Calculations on the Alᵢ defect in AlN (Fm3̄m, no. 225) with r2SCAN with HSE06 band edges (remark: further charges may be stable) yield a zero-phonon line (ZPL) for hole capture at q = +2 of 3.08 eV, a relaxation energy E_rel (hole capture, initial charge +2) of 1.56 eV, an average phonon energy for hole capture in charge state +2 of 65 meV, a Huang–Rhys factor (lower bound) for hole capture in the +2 charge state of 24.1, a classical hole capture barrier (q = +2) of 0.37 eV and an emission maximum assuming radiative hole capture by a center of charge +2 of 1.52 eV.

With r2SCAN+rVV10, we obtain for the (001) surface plane of Ba₂PdS₃ (Immm, no. 71) (top layer S, then Ba) an E_vac − E_F of 4.0 eV.

Calculations on a random alloy of BaMo₀.₆₅W₀.₃₅O₄ (I4₁/a, no. 88) with r²SCAN yield an atomic volume of 17 Å^3/atom.

Calculations on Hf and Si on each other's sites in Hf5Si3 (P63/mcm) (charge: 0) with r²SCAN yield a site-exchange energy for two neighboring atoms of 4.82 eV.

Calculations on the La_Ca defect in CaZrV₂O₈ (I4̄m2, no. 119) with r2SCAN with HSE06 band edges (remark: further charges may be stable) yield a zero-phonon line (ZPL) for hole capture at q = 0 of 3.52 eV, a relaxation energy E_rel (hole capture, initial charge 0) of 0.96 eV, an average phonon energy for hole capture in charge state 0 of 91 meV, a Huang–Rhys factor (lower bound) for hole capture in the 0 charge state of 10.6, a classical hole capture barrier (q = 0) of 1.71 eV and an emission maximum assuming radiative hole capture by a center of charge 0 of 2.56 eV.

Calculations on a Ga_In-V_In pair in c-In₂O₃ with PBE0 (remark: Ga_In–v_In(+2) can rearrange into a lower defect; the host may rearrange around Ga_In–v_In(+2); v_In(+2) can rearrange into a lower defect; the host may rearrange around v_In(+2)) yield an association energy ((Ga_In–V_In)⁺² formed from Ga_In⁰ + V_In⁺², energy released on pairing) of 0.41 eV.

Calculations on the (130) surface plane of Pt₃Ge₂ (Cmcm, no. 63) (top layer Pt, then Ge) with r²SCAN yield a surface formation energy of 1.0 J m-2.

Calculations on the S_Zn defect in HgZnS₂ (P4̄m2, no. 115) with DD-RSH-CAM (remark: further charges may be stable) yield an E(+2/+1) - E_VBM of 0.26 eV, an E_CBM - E(+2/+1) of 1.66 eV, an E(+1/0) - E_VBM of 0.88 eV, an E_CBM - E(+1/0) of 1.03 eV, an E(0/-2) - E_VBM of 1.80 eV and an E_CBM - E(0/-2) of 0.12 eV.

With r²SCAN, we obtain for the (010) surface of MnTaV2O8 (Cmmm) (ending in 2 O over MnTaV2O4) an E_vac − E_F of 5.4 eV.

Calculations on the (101̄1) surface plane of SnNbSe₂ (P6₃/mmc, no. 194) (top layer Se, then Se and Nb) with r²SCAN yield an E_vac − E_F of 4.6 eV.

With HSE06, we obtain for the (100) surface of La2Zr2O7 (Cmc21) (ending in La2Zr2O7 over La2Zr2O7, from the bulk band edges) a conduction band minimum below the vacuum level of 0.7 eV.

Calculations on the Si_As defect in NbO(AsO₄) (P4/n, no. 85) with r2SCAN with HSE06 band edges yield a ZPL energy for electron capture by the 0 charge state of 3.80 eV, a Franck–Condon shift for electron capture at charge 0 of 1.30 eV, an avg. phonon energy (e⁻ capture at q = 0) of 66 meV, a lower-bound estimate of the Huang–Rhys parameter S for electron trapping in charge state 0 of 19.8, a classical barrier height E_b for radiationless electron capture at defect charge 0 of 1.19 eV and a PL band maximum ħω_max for radiative capture of a CBM electron in charge state 0 of 2.50 eV.